Relaxed structures from a DFT study of the aqueous cleavage of the W-O bond of WO2(OH)-OWO2OH (a cluster model of WO3) by HF2⁻ with NH4⁺; 3 further explicit waters, its parts already together

They can include metastable forms and fragments. Learned potentials proposed many of the starting structures.

An intermediate (2 F, 13 H, 1 N, 10 O and 2 W atoms, singlet), relaxed in B3LYP-D4 in a continuum of water:
28
pbc="F F F"
O -2.399 0.742 -0.804
W -0.823 0.548 -1.527
O -0.954 1.983 -2.814
O -0.982 -0.866 -2.545
O 0.084 -0.328 -0.087
W 1.158 -1.67 0.715
O -0.148 -2.449 1.587
O 1.937 -0.714 1.951
O 0.401 -2.869 -1.171
F 2.316 -3.224 0.739
F 2.507 -1.137 -0.763
N -2.052 -0.187 1.99
O 0.005 2.295 -0.255
O 1.387 0.691 -2.247
O 0.229 1.533 2.327
H -1.341 0.51 2.288
H -0.118 -2.291 -1.78
H 0.09 2.089 0.716
H -2.829 -0.225 2.657
H 1.801 1.553 -2.079
H -0.232 2.133 -3.444
H -2.395 0.082 1.052
H -0.482 3.131 -0.33
H 1.105 -3.254 -1.718
H 0.462 2.165 3.024
H 1.929 0.025 -1.746
H 0.927 0.843 2.34
H -1.585 -1.109 1.928

An intermediate (2 F, 13 H, 1 N, 10 O and 2 W atoms, singlet), relaxed in B3LYP-D4 in a continuum of water:
28
pbc="F F F"
O 0.904 0.633 2.187
W -0.385 1.392 1.281
O -0.083 3.265 1.632
O -1.768 1.206 2.306
O -0.71 -0.153 0.062
W -0.59 -0.825 -2.146
O -1.298 0.746 -2.492
O -0.526 -1.594 -3.697
O 1.236 -0.097 -2.056
F -2.215 -1.696 -1.545
F 0.269 -2.357 -1.115
N 1.976 -1.714 0.972
O -1.339 -2.21 1.649
O -1.671 2.293 -0.383
O 1.175 1.872 -0.342
H -1.872 -2.883 1.197
H 1.96 -0.735 -1.95
H 1.296 1.133 -1.011
H 1.329 -1.999 0.208
H 1.606 -0.863 1.446
H -0.963 -0.943 0.622
H 2.9 -1.506 0.578
H 0.698 3.709 1.266
H -1.909 -1.886 2.365
H -1.488 3.226 -0.575
H -1.586 1.796 -1.246
H 0.986 2.668 -0.865
H 2.068 -2.475 1.653

An intermediate (2 F, 13 H, 1 N, 10 O and 2 W atoms, singlet), relaxed in B3LYP-D4 in a continuum of water:
28
pbc="F F F"
O -0.561 2.268 0.346
W -1.937 1.151 0.499
O -2.97 1.299 -0.926
O -2.862 1.602 1.917
O -1.309 -0.632 0.651
W -0.301 -1.874 1.697
O -1.566 -2.912 2.237
O 0.114 -0.851 3.035
O 0.584 -2.114 -0.229
F 1.173 -3.102 1.946
F 3.078 0.668 0.117
N 1.472 1.594 2.249
O 0.186 -0.814 -2.391
O 1.377 1.421 -1.386
O -2.352 -0.36 -3.029
H 1.806 2.267 2.945
H 0.385 -1.598 -1.093
H -0.774 -0.684 -2.655
H 0.733 2.017 1.649
H 0.955 0.636 -1.819
H 0.668 1.8 -0.807
H 2.247 1.29 1.632
H 0.625 -1.229 -3.15
H 1.371 -2.671 -0.344
H -2.912 -1.147 -2.945
H 2.343 0.979 -0.562
H -2.639 0.239 -2.298
H 1.068 0.761 2.712

An intermediate (2 F, 13 H, 1 N, 10 O and 2 W atoms, singlet), relaxed in B3LYP-D4 in a continuum of water:
28
pbc="F F F"
O -2.45 0.461 -0.123
W -1.329 0.181 -1.432
O -1.768 1.787 -2.417
O -2.104 -1.024 -2.408
O -0.042 -0.945 -0.525
W 0.937 -1.831 0.812
O -0.362 -2.412 1.83
O 1.443 -3.259 -0.033
O 0.664 0.249 1.836
F 2.289 -1.841 2.208
F 2.295 1.323 -1.547
N -2.317 -0.506 2.5
O 0.116 1.742 -0.348
O 0.47 0.156 -2.885
O 2.67 -0.672 -0.068
H -2.46 -0.066 1.566
H 1.424 0.574 2.344
H -0.207 2.656 -0.377
H -1.964 0.193 3.161
H 0.336 0.543 -3.764
H -1.504 1.88 -3.345
H -3.202 -0.889 2.849
H 1.026 1.73 -0.789
H 0.457 0.945 1.162
H 3.38 -0.459 0.557
H 1.275 0.611 -2.488
H 2.536 0.143 -0.659
H -1.611 -1.267 2.386

The products' complex (2 F, 13 H, 1 N, 10 O and 2 W atoms, singlet), relaxed in B3LYP-D4 in a continuum of water:
28
pbc="F F F"
O 3.122 1.11 -1.485
W 2.127 -0.453 -0.899
O 0.466 -1.452 -0.897
O 3.212 -1.611 -1.6
O 2.463 -0.519 0.814
W -1.503 -0.497 2.487
O -0.776 -1.7 1.435
O -3.187 -0.906 2.486
O -1.511 0.852 1.028
F -1.599 1.136 3.631
F -1.058 -1.355 4.165
N -2.027 -0.322 -1.507
O 0.686 1.317 -0.417
O 1.147 -0.025 -2.982
O 0.719 0.184 2.761
H 0.074 -1.612 0.004
H 0.849 1.125 2.958
H 2.773 1.984 -1.249
H -1.102 -0.807 -1.517
H -2.79 -1.003 -1.576
H -1.897 1.711 1.264
H -2.087 0.341 -2.287
H 0.322 1.75 -1.205
H -0.097 1.129 0.172
H 1.768 0.238 -3.68
H 0.623 -0.759 -3.345
H 1.362 -0.046 2.042
H -2.078 0.188 -0.601

The products' complex (2 F, 13 H, 1 N, 10 O and 2 W atoms, singlet), relaxed in B3LYP-D4 in a continuum of water:
28
pbc="F F F"
O -0.159 -3.764 0.414
W -0.641 -2.159 -0.042
O 0.381 -2.374 -2.132
O -1.421 -1.517 1.384
O -2.136 -2.72 -1.151
W 0.135 2.435 1.558
O 1.085 0.753 1.898
O 1.464 3.542 1.473
O -0.142 1.999 -0.132
F -0.076 2.41 3.542
F -1.274 3.76 1.68
N 1.907 0.733 -1.688
O -1.292 -0.188 -1.115
O 1.035 -1.199 0.11
O -1.791 1.113 1.9
H 1.311 0.55 2.819
H 2.885 1.009 -1.554
H -2.128 1.161 2.809
H 0.065 -3.12 -2.668
H 1.35 -2.439 -2.117
H -2.651 -2.027 -1.593
H 1.69 -0.133 -1.14
H -0.91 0.649 -0.731
H -1.077 -0.164 -2.061
H 1.057 -0.506 0.831
H 1.276 1.469 -1.321
H -1.669 0.146 1.712
H 1.727 0.581 -2.686

The reactants' complex (2 F, 13 H, 1 N, 10 O and 2 W atoms, singlet), relaxed in B3LYP-D4 in a continuum of water:
28
pbc="F F F"
O 2.542 0.499 0.117
W 1.317 0.399 1.548
O 1.843 1.31 2.935
O 1.445 -1.267 2.039
O -0.506 0.596 1.233
W -2.125 0.488 0.12
O -3.197 1.152 1.307
O -2.407 -1.232 0.194
O -3.151 0.858 -1.475
F 0.765 -2.282 -1.761
F 2.93 -1.677 -1.283
N -0.291 -3.06 0.629
O -0.509 0.002 -1.498
O 1.151 2.769 0.608
O -1.294 2.531 -0.441
H -1.194 -2.55 0.595
H -3.564 1.732 -1.558
H 2.746 -0.335 -0.389
H 0.222 0.639 -1.539
H -0.43 -4.036 0.905
H 0.136 -2.991 -0.318
H 0.339 -2.573 1.293
H -0.082 -0.895 -1.557
H 1.926 -1.978 -1.522
H 1.89 2.971 0.01
H 1.191 3.441 1.31
H -1.324 2.778 -1.379
H -0.37 2.709 -0.119
